Calculated properties

At the r²SCAN level, a (10-11)-oriented surface of Ti10Si7 (P-31m) (Ti termination above Si) shows an outer atoms move out from slab middle (Ti) of -0.23 Å.

At the r²SCAN level, a (01-12)-oriented surface of BaYPd2As2 (P-3m1) (Pd termination above As) shows an outer atoms move out from slab middle (Pd) of 0.01 Å.

According to r²SCAN, a (0001)-oriented surface of Mg2MnTi3S8 (R-3m) (half a layer of Mn termination above Mg) has an outer atoms move out from slab middle (Mn) of -0.78 Å.

At the r²SCAN level, a (100)-oriented surface of Hf2Si (I4/mcm) (Hf termination above Si) shows an outer atoms move out from slab middle (Hf) of -0.15 Å.

At the r2SCAN+rVV10 level, a (331)-oriented surface of Rb2SbBr6 (Fm-3m) (2 Br (out of RbBr3) termination above RbBr (out of RbBr3) and Sb) shows an outer atoms move out from slab middle (Br) of -0.07 Å.

At the r2SCAN+rVV10 level, a (0001)-oriented surface of SnGeO3 (R-3) (Sn termination above 3 O) shows an outer atoms move out from slab middle (Sn) of 0.01 Å.

At the r²SCAN level, a (20-23)-oriented surface of SmZnTl (P63/mmc) (half a layer of Sm termination above Zn) shows an outer atoms move out from slab middle (Sm) of -0.31 Å.

At the r²SCAN level, a (101)-oriented surface of ThCo2Sn2 (P4/nmm) (Th termination above CoSn) shows an outer atoms move out from slab middle (Th) of -0.39 Å.